Computed values

At the HSE06 level, AgBiF4 [I41/amd] (+0.8% biaxial strain in the (001) plane) shows a wavenumber of the lowest-lying optical phonon at the Brillouin zone centre (negative if imaginary) of -56.62 cm⁻¹.
At the PET-OMat-S (machine-learned potential) level, LaBi2O4Cl [P4/mmm] shows a wavenumber of the lowest-lying optical phonon at the Brillouin zone centre (negative if imaginary) of 44.65 cm⁻¹.
At the PET-OMat-S (machine-learned potential) level, Ba2CoGa [R3m] (uniaxial [11-20] strain of +0.5%) shows a wavenumber of the lowest-lying optical phonon at the Brillouin zone centre (negative if imaginary) of 42.15 cm⁻¹.
According to PBEsol, Au3In [Pm-3m] has a wavenumber of the lowest-lying optical phonon at the Brillouin zone centre (negative if imaginary) of 54.78 cm⁻¹, a λe-ph of 0.606 and a mean free path of electrons at 300 K of 7.202 nm.